Computed values

| Crystal | Symmetry | System | Method | Remark | Result |
|---|---|---|---|---|---|
| 4H-SiC | - | magnesium–phosphorus complex (Mg_Si–P_C), 4H polytype, charge +1, spin 1, on the quasi-cubic site of C and the quasi-cubic site of Si, about Cs symmetry, nucleus: Mg with 4 C at 2.02 to 2.44 Å and 1 P at 2.36 Å, part of the defect, 2.11 Å from the atom with the most spin | r2SCAN on HSE06 geometries | - | quadrupole coupling eQVzz/h of ²⁵Mg -12.5 MHz; net spin on the atom (in its Voronoi cell) 0.092 electrons |
| non-crystalline Ga2O3 | - | O vacancy (charge 0) | r²SCAN | not checked against measurements; a learned potential made the glass; with the core hole its sign may differ; some sites include a lasting rearrangement of the glass | initial-state O 1s binding-energy shift (averaged over the O within 4 Å of the defect, relative to the same atoms without it, mean over 33 sites) 0.01 eV; initial-state O 1s binding-energy shift (averaged over the O within 4 Å of the defect, relative to the same atoms without it, lowest of 33 sites) -0.22 eV; initial-state O 1s binding-energy shift (averaged over the O within 4 Å of the defect, relative to the same atoms without it, highest of 33 sites) 0.15 eV; scatter (1σ) of the initial-state O 1s binding-energy shift (among 33 sites, each averaged over the O within 4 Å of the defect, relative to the same atoms without it) 0.09 eV |
| amorphous HfO2 with 6.7 F atoms/nm² | - | intact adsorbed CHF3, adsorbed at a surface density of 0.84 × 10¹⁴ per cm² | r2SCAN on r2SCAN+rVV10 geometries | one small patch, and a learned potential made the glass; the surface is metastable, as it has a lower form | shift of the vacuum level by the adsorbate (relative to the adsorbate-free surface) -0.02 eV |
| reaction cyclo[CCCHCHCHCH]* → cyclo[CCCCHCHCH]* + H* on Si-terminated tetragonal WSi2(112) precovered with 14.5 Si per nm² | - | 1.24 nm² surface supercell | rev-vdW-DF2 | the barrier may be far too high, as the path may not begin at the reactant's lowest pose; the surface itself rearranges; the search may have missed a lower arrangement of the layer | C-H distance in the transition state (breaking bond) 1.60 Å; magnitude of the transition state's imaginary frequency (rigid slab) 805 cm-1; net Bader charge on the adsorbate in the transition state -2.49 e; zero-point correction to the forward barrier -0.21 eV |
| freestanding (001)-oriented antipolar Pbca HfO2 thin film with a thickness of 6 cation layers | - | indexed with a = 10.0 Å, b = 5.2 Å, c = 5.0 Å, no adsorbates, Gd-doped in the second cation layer, 2 Gd on Hf sites and 1 O vacancy per 52 Å² cell | LDA on r2SCAN+rVV10 geometries | the same calculation in r2SCAN+rVV10 missed its lab check; includes a move of the O vacancy to the surface; includes a rearrangement of a face with the dopants in the middle | segregation energy from the film's middle (negative if favorable) -0.291 eV per Gd |
| gaseous HfCl3(NH2) | - | name: amidotrichlorohafnium | binary-encounter-Bethe (BEB) theory on G0W0 levels//ωB97X-D3(BJ) | not checked against measurements | total electron-impact ionization cross section at 100 eV 16.3 Å²; total electron-impact ionization cross section at 200 eV 12.7 Å²; total electron-impact ionization cross section at 500 eV 7.34 Å²; total electron-impact ionization cross section at 1000 eV 4.42 Å² |
| monoclinic ZrO2 | P21/c, #14 | zirconium-site rhodium (Rh_Zr), charge +1, spin 1, about C1 symmetry, nucleus: Rh with 6 O at 1.82 to 2.14 Å, part of the defect and with the most spin | r2SCAN on HSE06 geometries | transition-metal guests' couplings missed their lab check; the orbital term is left out, and may be large | isotropic ¹⁰³Rh hyperfine coupling a 35.5 MHz; axial ¹⁰³Rh hyperfine coupling b (A∥ = a + 2b) -9.52 MHz |
| gaseous AlMe2(StBu) | - | name: (tert-butanethiolato)dimethylaluminium | binary-encounter-Bethe (BEB) theory on G0W0 levels//ωB97X-D3(BJ) | this method missed its lab check | peak total electron-impact ionization cross section 25.8 Å² |
| gallium zinc oxide (amorphous, 5 Ga per 1 Zn) | - | Zn atom (bonded to 4 O; 3.08 Å from the defect) at an O vacancy (charge 0; the missing O was bonded to 3 Ga; nearest metals Ga at 1.4 Å, Ga at 1.6 Å, Ga at 2.0 Å, Ga at 2.8 Å and Zn at 3.1 Å) | LAK on r2SCAN geometries | such values missed their lab check; a learned potential made the glass | quadrupole coupling C_Q of ⁶⁷Zn -26.2 MHz |
| SiH2I on NbSi2(10-12) with Si termination and an Br precoverage of 6.5 per nm² | - | 1.53 nm² surface supercell | r2SCAN+rVV10//rev-vdW-DF2 | the same calculation in rev-vdW-DF2 missed its lab check on clean surfaces; the surface itself rearranges; the layer rearranges into a higher form than its reference, and a lower one may exist | formation energy (against SiH4(g), HI(g) and H2(g)) -0.56 eV |
| reaction Al(C2H5)3* → Al(C2H5)2* + C2H5* on Al/Sc-terminated Al3Sc(111) precovered with 2.5 (MeCp) per nm² | - | 2.03 nm² surface supercell | RPBE//rev-vdW-DF2 | the surface itself rearranges; the layer rearranges into a higher form than its reference, and a lower one may exist; may include a further rebuilding of the surface; the reactant is unbound in this method, so this means little | activation barrier from the adsorbed reactant 2.14 eV |
| hydroxylated anatase TiO2(001), with 4.7 terminal OH per nm² | - | C atom (in C11H19O2Ti; bonded to 3 H and C; 4.4 Å above the adsorbate-free surface's top heavy atom; one of 3 alike) of the adsorbed product of the step O-Ti(C5Me5)(OMe)2* + H2O → O-Ti(C5Me5)(OH)(OMe)* + MeOH (earlier: Ti(C5Me5)(OMe)3 binds at O-H and loses OMe as MeOH), coverage 0.78 per nm² | PBEsol ΔSCF on r2SCAN+rVV10 geometries | not checked against measurements; the real surface's full reconstruction is left out; the product may have lower forms | core-level C 1s binding-energy shift (relative to C bonded to 3 H and C in gaseous Ti(C5Me5)(OMe)3) 0.84 eV |
| the first transition state in the aqueous cleavage of the Si-C bond of SiF3-CH2SiH3 (a cluster model of SiC or SiCO) by HF with H3O⁺ | - | 3 further explicit waters, etchant at 1 mol/L, its parts already together, associative path; at this point: Si-F forms and H transfer | B3LYP-D4/C-PCM | - | Si-C distance (bond to the leaving group) 1.833 Å; magnitude of the imaginary frequency 162 cm-1; Si-F distance (forming bond) 2.247 Å; angle between the forming bond and the bond to the leaving group 84 degrees |
| fluorinated (10-10)-oriented wurtzite ZnO, fluorine areal density 11.9×10¹⁴ cm⁻² | - | ligand transfer F* + CF3COOH → CF3COO* + HF, which hands CF3COO to a top Zn atom (originally bonded to 4 F and 1 O), surface unit cell of 1.34 nm² | transition-state theory on r2SCAN+rVV10 | this method missed its lab check on barriers; a lower path may exist; the barrier may be largely the molecule's release from another site; the products lie above the transition state; the saddle may be that of another motion; the surface is metastable, as it has a lower form | log10 of the rate of crossing the barrier in s⁻¹ (from the gas at 1 Torr, per free site, 250 °C) 3.9; log10 of the rate of crossing the barrier in s⁻¹ (from the gas at 1 Torr, per free site, 350 °C) 3.3; log10 of the rate constant of crossing the barrier in s⁻¹ (from the adsorbed state, 150 °C) 5.7; log10 of the rate constant of crossing the barrier in s⁻¹ (from the adsorbed state, 250 °C) 7.0; log10 of the rate constant of crossing the barrier in s⁻¹ (from the adsorbed state, 350 °C) 7.9 |
| clean RuO2(110) surface with an adsorbed Pt_5 cluster | - | minimum-energy configuration found, non-reacted with the surface | PBEsol | the same calculation in r2SCAN+rVV10 missed its lab check; the program warned about an electronic state; the slab's magnetism may be an artefact | binding energy per atom against free atoms (positive if bound) 5.15 eV |
| bare (100) surface of MgO | - | etch step CCl4(g) → CCl3 (on 2 Mg) + Cl (on 2 Mg), where the CCl3 is held only through its Cl, with no bond from its C to the surface (CCl4 breaking its C-Cl bond), 1.41 nm² supercell | r2SCAN+rVV10 | a far lower form of the product probably exists | zero-point correction to the reaction energy (from the separated reactants to the product) -0.04 eV |
| bare Cu2O(111) surface | - | surface O atom (bonded to 2 Cu, and to Si of the adsorbate; 0.3 Å above the adsorbate-free surface's top heavy atom) beside reacted SiH4 (split into SiH3 (on Cu and O) and H (on Cu)), adsorbed at a surface density of 0.81 × 10¹⁴ per cm² | r2SCAN ΔSCF on r2SCAN+rVV10 geometries | its lab check passed, but had no case like this; another termination may be more stable; the surface is metastable, as it has a lower form; includes a rearrangement of the slab; other products may be lower | core-level O 1s binding energy (from the vacuum level of the adsorbate-free surface, calibrated to one measured line) 536.21 eV; core-level O 1s binding-energy shift (relative to the substrate's own line) 0.48 eV; initial-state part of the O 1s shift (relative to the substrate's own line) -0.43 eV; final-state (screening) part of the O 1s shift (relative to the substrate's own line) 0.91 eV |
| interstitial Ru in amorphous CaMgSi2O6 | - | charge state +2, E_F at midgap, averaged over the lowest-energy site of each cell | r²SCAN | not checked against measurements; a learned potential made the glass | solution energy (against bulk Ru) 3.09 eV; solution energy (against a free Ru atom) -3.19 eV |
| hydroxylated α-cristobalite SiO2(101) (single silanols, 4.9 OH/nm²) | - | band of the antisymmetric La-O stretch of OH bonded to La (one mode per cell) at the reacting site before the step La-O-H* + Hf(NMe2)4 → La-O-Hf(NMe2)3* + HNMe2 (earlier: LaCp3 binds at O-H and loses Cp as CpH, then H2O replaces the grafted group's Cp with OH, releasing CpH (twice)), 1.6 nm² supercell | rev-vdW-DF2 | other bonds also changed, which the equation doesn't show | mean length of the stretching bonds 2.232 Å |
| non-crystalline In2O3 | - | In atom (with a share of the trapped electrons; neighbours O at 2.06, 2.15, 2.28 and 2.52 Å; nearest metal In at 2.83 Å; 3.98 Å from the defect) at interstitial H (charge -1; as a hydroxyl; nearest metals In at 2.6 Å, In at 2.7 Å, In at 2.9 Å, In at 3.2 Å and In at 3.2 Å) | r²SCAN | a learned potential made the glass; metals trap two of the electrons, and in HSE06 such forms are almost never as stable as charge +1; includes a lasting rearrangement of the glass | gain of s electrons in the atom's sphere (relative to the same atom without the defect) 0.14 |
| Ru | P63/mmc, #194 | ordered alloy with Sc on 1 of 16 Ru sites, cell formula Ru15Sc, SG P-6m2, charge 0, tensile axis [0001], other σ_ij = 0 | r²SCAN | run without spin, though a magnetic state lies lower at the highest stress | transverse strain (along [2-1-10], at 15% tensile strain) -2.8 %; transverse strain (along [2-1-10], at 17.5% tensile strain) -3.2 % |
| α-Al2O3 | R-3c | Ge on Al's site next to interstitial O, charge 0, spin 1/2, about C1 symmetry, nucleus: Al with 6 O at 1.82 to 2.13 Å, 1.85 Å from the atom with the most spin | PBEsol on HSE06 geometries | this charge is never the stable one; the isotropic part lacks core polarization | isotropic ²⁷Al hyperfine coupling a -13.4 MHz; axial ²⁷Al hyperfine coupling b (A∥ = a + 2b) 0.82 MHz |
| gaseous HfCp2F | - | name: bis(cyclopentadienyl)fluorohafnium | binary-encounter-Bethe (BEB) theory on G0W0 levels//ωB97X-D3(BJ) | not checked against measurements | electron-impact ionization rate coefficient (Maxwellian electrons, kT = 2 eV) 2.2e-15 m³/s; electron-impact ionization rate coefficient (Maxwellian electrons, kT = 3 eV) 1.1e-14 m³/s; electron-impact ionization rate coefficient (Maxwellian electrons, kT = 5 eV) 5.3e-14 m³/s; electron-impact ionization rate coefficient (Maxwellian electrons, kT = 10 eV) 2.3e-13 m³/s |
| one Rh atom filling a single Ti vacancy 0.4 Å beneath the Si/Ti-terminated (210) facet of TiSi | - | lattice parameters b < c < a | rev-vdW-DF2 | - | height of Rh above the clean surface's top atoms -0.64 Å; displacement of Rh from the lattice site 0.22 Å; distance from Rh to the nearest Si 2.31 Å; distance from Rh to the nearest Ti 2.87 Å; Bader charge of Rh -0.89 e; largest displacement of a host atom 0.12 Å |